First-principles data

When LaMn4Si2 [Cmmm] (spin polarisation off) is calculated with DFT-r2SCAN, the density is 6.70 g/cm3, the cohesive energy (E_coh) is 3.91 eV atom⁻¹ and the total density of states (TDOS) at EF is 0.681 per eV per atom.
We ran DFT-r2SCAN on Li2Sr2Zn15 [R-3m] and found that its density is 6.14 g/cm3, its formation energy with respect to competing phases is 17 meV atom⁻¹, its cohesive energy (E_coh) is 1.74 eV atom⁻¹ and its total density of states (TDOS) at EF is 0.28 per eV per atom.
When double perovskite Ba2MgUO6 is calculated with r2SCAN+rVV10, the density is 7.20 g/cm3, the formation energy with respect to competing phases is -36 meV atom⁻¹ and the cohesive energy (E_coh) is 6.31 eV atom⁻¹.
When NiPdP [P-62m] is calculated with DFT-r2SCAN, the density is 8.70 g/cm3, the formation energy with respect to competing phases is 47 meV atom⁻¹, the cohesive energy (E_coh) is 4.51 eV atom⁻¹ and the total density of states (TDOS) at EF is 0.62 per eV per atom.
We ran r2SCAN+rVV10 on chalcopyrite MgSiP2 and found that its density is 2.29 g/cm3, its formation energy with respect to competing phases is -78 meV atom⁻¹ and its cohesive energy (E_coh) is 3.95 eV atom⁻¹. When MgSiP2 (I-42d) is measured, the density is 2.29 g/cm³ (chalcopyrite, from lattice constants).
When V5Sb4 [I4/m] (spin polarisation off) is calculated with DFT-r2SCAN, the density is 7.36 g/cm3, the cohesive energy (E_coh) is 3.89 eV atom⁻¹ and the total density of states (TDOS) at EF is 0.739 per eV per atom.
When Ti3N [R-3c] is calculated with DFT-r2SCAN, the density is 4.76 g/cm3, the formation energy with respect to competing phases is 27 meV atom⁻¹, the cohesive energy (E_coh) is 5.77 eV atom⁻¹ and the total density of states (TDOS) at EF is 0.75 per eV per atom.
We ran DFT-r2SCAN on TiO(SO4) [Pna21] and found that its density is 2.85 g/cm3 and its cohesive energy (E_coh) is 5.34 eV atom⁻¹. When TiO(SO4) (orthorhombic, Pmn21) is measured, the density is 2.96 g/cm³.
When CuCd2InSe4 [Cm] is calculated with r2SCAN+rVV10, the density is 5.69 g/cm3, the formation energy with respect to competing phases is 28 meV atom⁻¹ and the cohesive energy (E_coh) is 3.13 eV atom⁻¹.
When SrPd7Se16O40 [P-1] is calculated with HSE06+D3, the density is 4.84 g/cm3.
We ran DFT-r2SCAN on Sr2V5O9 [P4/mmm] (no spin) and found that its density is 5.55 g/cm3, its cohesive energy (E_coh) is 6.03 eV atom⁻¹ and its total density of states (TDOS) at EF is 0.257 per eV per atom.
We ran DFT-r2SCAN on EuHfN2 [R-3m] and found that its density is 10.91 g/cm3, its formation energy with respect to competing phases is -64 meV atom⁻¹, its cohesive energy (E_coh) is 6.29 eV atom⁻¹ and its total density of states (TDOS) at EF is 0.56 per eV per atom.
We ran r2SCAN+rVV10 on Sc5PSe4 [I4/m] and found that its density is 4.76 g/cm3, its formation energy with respect to competing phases is 13 meV atom⁻¹, its cohesive energy (E_coh) is 5.40 eV atom⁻¹ and its total density of states (TDOS) at EF is 0.52 per eV per atom.
When Bi2Sn3Te6 [R-3m] is calculated with r2SCAN+rVV10, the density is 7.00 g/cm3, the formation energy with respect to competing phases is 3 meV atom⁻¹ and the cohesive energy (E_coh) is 3.05 eV atom⁻¹.
We ran DFT-r2SCAN on Ho2Ti2O7 [Fd-3m] and found that its density is 7.03 g/cm3 and its formation energy with respect to competing phases is 14 meV atom⁻¹. As measured, Ho2Ti2O7 (Fd-3m) has a density of 6940 kg/m³.
We ran r2SCAN+rVV10 on CdAlSbS [Pca21] and found that its density is 4.56 g/cm3, its formation energy with respect to competing phases is 46 meV atom⁻¹ and its cohesive energy (E_coh) is 3.28 eV atom⁻¹.
We ran DFT-PBEsol on Ti5Ir [Cmmm] and found that its density is 7.67 g/cm3, its formation energy with respect to competing phases is 71 meV atom⁻¹ and its total density of states (TDOS) at EF is 1.75 per eV per atom.
We ran r2SCAN+rVV10 on RbLaI4 [C2/c] and found that its density is 3.42 g/cm3, its formation energy with respect to competing phases is 108 meV atom⁻¹ and its cohesive energy (E_coh) is 3.46 eV atom⁻¹.
When LaZnGa3 [I4mm] is calculated with DFT-r2SCAN, the density is 6.92 g/cm3, the formation energy with respect to competing phases is -8 meV atom⁻¹, the cohesive energy (E_coh) is 3.37 eV atom⁻¹ and the total density of states (TDOS) at EF is 0.25 per eV per atom.
We ran r2SCAN+rVV10 on moganite (SiO2) and found that its density is 2.74 g/cm3, its formation energy with respect to competing phases is -377 meV atom⁻¹ and its cohesive energy (E_coh) is 6.56 eV atom⁻¹. Measurements on SiO2 (hexagonal quartz-like) find a density of 2.65 g/cm³. Measurements on SiO2 (phase not stated) find a cohesive energy of 445.8 kcal/mol, or 6.444 eV per atom (atomization energy per formula unit).
When TaGa2 [Cmcm] is calculated with DFT-r2SCAN, the density is 11.08 g/cm3, the formation energy with respect to competing phases is 23 meV atom⁻¹, the cohesive energy (E_coh) is 4.78 eV atom⁻¹ and the total density of states (TDOS) at EF is 0.32 per eV per atom.
When PbS3 [Aea2] is calculated with r2SCAN+rVV10, the density is 5.14 g/cm3, the formation energy with respect to competing phases is 70 meV atom⁻¹ and the cohesive energy (E_coh) is 3.35 eV atom⁻¹.
When V3PdCu [I4mm] is calculated with DFT-r2SCAN, the density is 7.99 g/cm3, the formation energy with respect to competing phases is 0 meV atom⁻¹, the cohesive energy (E_coh) is 4.53 eV atom⁻¹ and the total density of states (TDOS) at EF is 0.84 per eV per atom.
We ran r2SCAN+U on Li2MgGeO4 [Pmn21] (spin polarisation off) and found that its density is 3.38 g/cm3.
We ran DFT-r2SCAN on AgIr2S4 [Fd-3m] and found that its density is 7.95 g/cm3, its formation energy with respect to competing phases is 20 meV atom⁻¹, its cohesive energy (E_coh) is 4.55 eV atom⁻¹ and its total density of states (TDOS) at EF is 0.75 per eV per atom.
We ran SCAN on Ba2LaRuO6 [C2/m] and found that its density is 6.51 g/cm3.
We ran DFT-PBEsol on CaNbO3 [Pnma] and found that its density is 4.98 g/cm3, its formation energy with respect to competing phases is 54 meV atom⁻¹ and its total density of states (TDOS) at EF is 0.33 per eV per atom.
When Ag2ZrTe3 [C2/m] is calculated with DFT-r2SCAN, the density is 6.67 g/cm3, the formation energy with respect to competing phases is 2 meV atom⁻¹ and the cohesive energy (E_coh) is 3.62 eV atom⁻¹.
We ran DFT-r2SCAN on rock-salt YBi [Fm-3m] and found that its density is 7.83 g/cm3, its formation energy with respect to competing phases is -277 meV atom⁻¹, its cohesive energy (E_coh) is 4.33 eV atom⁻¹ and its total density of states (TDOS) at EF is 0.11 per eV per atom.
We ran DFT-r2SCAN on AgCuI2 [I-42d] and found that its density is 5.66 g/cm3, its formation energy with respect to competing phases is 15 meV atom⁻¹ and its cohesive energy (E_coh) is 2.56 eV atom⁻¹.
We ran DFT-r2SCAN on Sr2PtZn3 [Cm] and found that its density is 6.63 g/cm3, its cohesive energy (E_coh) is 2.77 eV atom⁻¹ and its total density of states (TDOS) at EF is 0.566 per eV per atom.
When Gd2C [R-3m] is calculated with vdW-DF-cx, the density is 7.92 g/cm3, the formation energy with respect to competing phases is -90 meV atom⁻¹ and the total density of states (TDOS) at EF is 0.69 per eV per atom.